DFT results

[PBEsol] Cd3Hg3SeS2Te3 (Cm): bulk modulus = 47 GPa
[PET-OMat-S (machine-learned potential)] Co3Ni2Si10 (R-3m, rhombohedral): bulk modulus = 158 GPa
[rigid-ion Morse (force field)] BaSr2ZrTi2O9 (P-3m1, trigonal): bulk modulus = 169 GPa
[MACE-MPA-0 (machine-learned potential)] Co4HfZrSiGe3 (Amm2, orthorhombic): bulk modulus = 170 GPa
[SevenNet-l3i5 (machine-learned potential)] HfZrGe2O8 (I-4, tetragonal): bulk modulus = 212 GPa
[MACE-MPA-0 (machine-learned potential)] YSiGeTaO8 (I-4m2, tetragonal): bulk modulus = 179 GPa
[PBEsol] ThAl2Pt (Cmcm): bulk modulus = 118 GPa
[PET-MAD-S 1.6 (machine-learned potential)] TaReSi4 (C2/m, monoclinic): bulk modulus = 177 GPa
[r2SCAN+rVV10] Y4NiPt3Sb4 (P-43m, cubic): bulk modulus = 108 GPa
[PBEsol] GaIn2B5N8 (Pm, monoclinic): bulk modulus = 196 GPa
[PET-MAD-S 1.6+D3(BJ) (machine-learned potential)] ordered Sb2Se1.5S1.5 (C2/m, monoclinic): bulk modulus = 36 GPa
[CHGNet 0.3.0 (machine-learned potential)] TiFe2Ni3O8 (C2/m): bulk modulus = 124 GPa
[MACE-MPA-0 (machine-learned potential)] Ta4Nb2O15 (Cm, monoclinic): bulk modulus = 112 GPa
[PET-MAD-S 1.6 (machine-learned potential)] SnGeSTe (Cm): bulk modulus = 24 GPa
[MACE-MPA-0 (machine-learned potential)] Cu2NiSn (Ama2, orthorhombic): bulk modulus = 123 GPa
[MACE-MPA-0 (machine-learned potential)] Fe3WCo2Ni2 (Cmm2, orthorhombic): bulk modulus = 188 GPa